Computed values

V5Pd (space group C2/m), Nb substituting for V (site 2 of 3), 1 in 20 | PBEsol | mean density of states in a window of roughly ±0.4 eV centred on E<sub>F</sub> 1.043 states/eV per atom
ZrMoZn<sub>4</sub> (space group F-43m), neutral Zr<sub>Zn</sub>, 24 atoms/cell | r2SCAN (remark: doubtful: the average over energy may be far from the value at the Fermi level itself, and can even change the other way) | mean density of states in a window of roughly ±0.4 eV centred on E<sub>F</sub> 0.533 states/eV per atom
ZrTi<sub>6</sub>N<sub>7</sub> (space group I4/mmm), C<sub>N</sub> (site 1 of 4), 14.3% C doping | BEEF-vdW | mean density of states in a window of roughly ±0.4 eV centred on E<sub>F</sub> 0.407 states/eV per atom
CrB-type ScSi (space group Cmcm) | vdW-DF | mean density of states in a window of roughly ±0.4 eV centred on E<sub>F</sub> 0.549 states/eV per atom
Y<sub>6</sub>PSe<sub>3</sub>S<sub>2</sub> (space group C2/m), neutral N<sub>i</sub>, 36 atoms/cell | rev-vdW-DF2 | mean density of states in a window of roughly ±0.4 eV centred on E<sub>F</sub> 0.327 states/eV per atom
YMgZn<sub>11</sub> (space group P1), distant pair | vdW-DF | mean density of states in a window of roughly ±0.4 eV centred on E<sub>F</sub> 0.241 states/eV per atom
Cu<sub>2</sub>CdSnSe<sub>2</sub>Te<sub>2</sub> (space group Fmm2), I<sub>Te</sub>, 1 out of 8 | rev-vdW-DF2 (remark: doubtful: the average over energy may be far from the value at the Fermi level itself, and can even change the other way) | mean density of states in a window of roughly ±0.4 eV centred on E<sub>F</sub> 0.188 states/eV per atom
FeCo<sub>5</sub>Al<sub>6</sub> (space group Cmmm), neutral Al<sub>Co</sub> (site 3 of 3), 36 atoms/cell | PBEsol | mean density of states in a window of roughly ±0.4 eV centred on E<sub>F</sub> 0.422 states/eV per atom